First-principles data

| compound | space group | case | functional | result |
|---|---|---|---|---|
| CsKPo | P4/nmm | - | r2SCAN+rVV10 shifted to the HSE06 gap | long-wavelength refractive index 2.08; high-frequency dielectric constant ε_∞ 4.31; refractive index at a wavelength of 589 nm 2.29; Δn(λ → ∞) 0.045; birefringence (λ = 589 nm) 0.051; absorption threshold for vertical transitions at α = 1 μm⁻¹ 2.36 eV |
| MgIn14Sn | Amm2 | - | r2SCAN | mean Bader atomic volume of magnesium 9.1 Å³; mean Bader atomic volume of indium 26.8 Å³; mean Bader atomic volume of tin 31.3 Å³ |
| Zr3CSe3 | P2_1/m | - | r2SCAN | ρλ product along the least favorable axis 413 ×10⁻¹⁶ Ω m² |
| C12H26Cl4N2O2Pt | P-1 | - | r2SCAN+rVV10 | G 4.6 GPa; Young's modulus 12.1 GPa; Poisson's ratio (μ) 0.31; density 1.97 g/cc; bulk modulus 10.1 GPa; Ranganathan–Ostoja-Starzewski anisotropy index 1.3 |
| Sr3In2P4 | Pnnm | - | r2SCAN+rVV10 | principal EFG component V_zz at the In site -3.47 ×10²¹ V/m²; In quadrupolar asymmetry parameter η_Q 0.67; magnitude of C_Q(In) 64.9 MHz; highest In NQR frequency 10.4 MHz |
| Ba2Au3In | Fmmm | - | r2SCAN | ΔE_f -0.72 eV atom⁻¹ |
| Mg14ZnCrO16 | Pmmm | - | r2SCAN+U | mean atoms-in-molecules (AIM) charge on Mg 1.74 e; mean atoms-in-molecules (AIM) charge on Zn 1.30 e; mean atoms-in-molecules (AIM) charge on Cr 1.42 e; mean atoms-in-molecules (AIM) charge on O -1.70 e |
| La6BiAs2Se3 | C2/m | - | r2SCAN+rVV10 | 5d-projected local density of states at the Fermi level per eV per lanthanum atom 0.58; 4f-projected local density of states at the Fermi level per eV per lanthanum atom 0.11; 6s-projected local density of states at the Fermi level per eV per bismuth atom 0.002; 6p-projected local density of states at the Fermi level per eV per bismuth atom 0.11; 4s-projected local density of states at the Fermi level per eV per arsenic atom 0.001; 4p-projected local density of states at the Fermi level per eV per arsenic atom 0.059 |
| C7H10N2O | Pca2_1 | - | r2SCAN+rVV10 | E above hull 163 meV per atom; cohesion energy 4.67 eV atom⁻¹; density 1.40 g/cc |
| Ba(C2H2O4)(C2O4)·2H2O | C2/c | - | r2SCAN+rVV10 | bulk/shear modulus ratio 1.83; longitudinal sound velocity 4.59 km/s; shear sound velocity 2.58 km/s; average speed of sound 2.87 km/s; Debye characteristic temperature 398 K; minimal lattice thermal conductivity (k_min) 1.2 W/(m·K) |
| AgPuO3 | Pnma | - | r2SCAN | m_e* (DOS) 2.8 m_0; CB effective density of states at room temperature 1.2e+20 per cm³; energy separation to the next conduction band of the same spin 0.00 eV; energy separation to the opposite-spin conduction band minimum 0.85 eV; hole eff. mass 3.5 m_0; valence-band density-of-states effective mass 3.2 m_0 |
| InSn | P2_1/m | - | r2SCAN | 5s-projected local density of states at the Fermi level per eV per indium atom 0.075; 5p-projected local density of states at the Fermi level per eV per indium atom 0.38; 5s-projected local density of states at the Fermi level per eV per tin atom 0.062; 5p-projected local density of states at the Fermi level per eV per tin atom 0.42 |
| FrHgPuSe3 | Cmcm | - | r2SCAN+rVV10 | Pu atomic magnetic moment μ(Pu) 4.86 μB |
| Hf2Pd2InBi | I-42d | - | r2SCAN shifted to the HSE06 gap | n_⊥c (λ = 589 nm) 4.81; n_c(589 nm) 5.20 |
| Ba2Pt2Ga | C2/c | - | r2SCAN | NN Pt–Ga separation 2.62 Å; NN Ba–Pt separation 3.21 Å |
| ordered Mg0.8Zn0.2O | C2/m | - | r2SCAN | hydrostatic pressure coefficient of the energy gap 45.7 meV/GPa; calculated band gap volume deformation potential -7.84 eV; calculated rate of change of the minimum vertical gap with the natural logarithm of volume -8.13 eV; bulk modulus 171 GPa |
| BaScGe | P4/nmm | - | r2SCAN | volume-specific absorption cross-section σ_abs/V of a small sphere in H₂O (400–700 nm) 13 μm²/μm³; volume-specific absorption cross-section σ_abs/V of a small sphere in H₂O (700–1350 nm) 5.5 μm²/μm³ |
| MnCu3 | I4/mmm | - | r2SCAN | shortest Cu–Cu distance 2.57 Å; NN Mn–Cu separation 2.57 Å |
| Fe2Zn11 | I-43m | - | r2SCAN + SOC | orbital moment per Fe atom (M ∥ a) 0.058 μB |
| LuBiRu2O7 | Imma | Ru-99 Mossbauer data | r2SCAN | ⟨δ⟩ relative to Ru metal -0.27 mm/s |
| FeC6N6H4 | P21/c | - | r2SCAN+rVV10 | m_h* at 15° from [101] 4.0 m_0; b-axis hole mass m_h,b 7.9 m_0; m_h* at 8° from [10−1] 27 m_0 |
| SrLa4Si3O13 | P6_3 | - | r2SCAN | NN Si–O separation 1.62 Å; NN La–O separation 2.32 Å; NN Sr–O separation 2.53 Å |
| Ba2Pd6CuP | R-3m | - | r2SCAN | occupation n_5p per Ba atom 6.0; occupied Ba 5p band center relative to the Fermi level -13.57 eV; occupation n_4d per Pd atom 9.4; occupied Pd 4d band center relative to the Fermi level -2.82 eV; occupation n_3d per Cu atom 9.8; occupied Cu 3d band center relative to the Fermi level -2.66 eV |
| Na2N2O3·H2O | Pbcm | - | r2SCAN | bulk elastic modulus 41 GPa |
| EuGaSn | P6_3/mmc | - | r2SCAN | 5d-projected local density of states at the Fermi level per eV per europium atom 0.27; 4f-projected local density of states at the Fermi level per eV per europium atom 0.14; 4s-projected local density of states at the Fermi level per eV per gallium atom 0.041; 4p-projected local density of states at the Fermi level per eV per gallium atom 0.10; 5s-projected local density of states at the Fermi level per eV per tin atom 0.013; 5p-projected local density of states at the Fermi level per eV per tin atom 0.076 |
| Cs2Ge2S5 | C2/c | - | r2SCAN+rVV10 | electron effective mass m_e* at 4° from a 0.82 m_0; m_e*[010] 0.85 m_0; conduction-band effective mass at 4° from the normal to the (001) plane 2.0 m_0 |
| K4UNb3O12 | Im-3m | - | r2SCAN+U | occupation n_4d per Nb atom 2.5; DOS-weighted average of E − E_VBM over occupied Nb 4d states -4.30 eV; occupation n_2p per O atom 4.8; DOS-weighted average of E − E_VBM over occupied O 2p states -2.97 eV |
| Ba2YFeO6 | Fm-3m | - | r2SCAN+U shifted to the HSE06 gap | α_direct at λ = 589 nm 0.060 per μm; ideal solar cell efficiency for a 0.5 μm thick absorber with direct absorption only 13.9 % |
| KEuBr3 | Cmcm | - | r2SCAN+U | average europium spin moment with its induced spin polarisation included 6.97 μB |
| Na2Nb2MoS6 | R32 | - | r2SCAN | in-plane (ab) hole effective mass 1.6 m_0; hole effective mass along the c axis 0.70 m_0 |
| Ti2P | Pnma | - | r2SCAN | elastic stiffness C44 104 GPa; elastic stiffness C55 62.4 GPa; elastic stiffness C66 127 GPa |
| Cu2Co3Mn3O16 | Cm | - | r2SCAN+U shifted to the HSE06 gap | calculated onset–gap separation (E_onset − E_gap) 0.02 eV; absorption threshold for vertical transitions at α = 10 μm⁻¹ 1.60 eV; α_direct at λ = 589 nm 43 per μm; ideal solar cell efficiency for a 0.5 μm thick absorber with direct absorption only 32.0 % |